Computed values

| Crystal | Symmetry | System | Method | Total spin population on the Mg atoms [electrons] | Total spin population on the O atoms [electrons] |
|---|---|---|---|---|---|
| MgO | Fm-3m | O interstitial (O_i), charge +1, spin 1/2, about C2h symmetry | HSE06 | -0.01 | 1.01 |